First-principles data

Task: estimate the SevenNet-l3i5 (machine-learned potential) result for TiNb2N3 (titanium niobium nitride) (C2/m, monoclinic).
Answer: bulk modulus 266 GPa